Computed values

AM05 predicts that Ti2AgAu3 (Imma, no. 74) (remark: doubtful: it includes the strain energy of another functional's geometry) has a mixing enthalpy with respect to P4/nmm TiAg2 and P4/nmm TiAu2 of -52.48 meV atom⁻¹.
AM05 gives Ti4Ag7Au (I4mm, no. 107) (remark: doubtful: it includes the strain energy of another functional's geometry) a mixing enthalpy with respect to P4/nmm TiAg2 and P4/nmm TiAu2 of 18.49 meV atom⁻¹.